DFT results

baddeleyite-type HfO₂, Lu–Ti complex (Lu(Hf)–Ti(Hf)), charge 0, spin 1/2, about C1 symmetry, nucleus: Hf with 7 O at 2.04 to 2.27 Å, 2.27 Å from the atom with the most spin
functional: r2SCAN on HSE06 geometries
remark: hardly checked against measurements for such a metal; the isotropic part lacks core polarization
¹⁷⁷Hf isotropic hyperfine parameter a_iso: -12.8 MHz
dipolar ¹⁷⁷Hf hyperfine coupling constant T (A∥ = a_iso + 2T): -0.56 MHz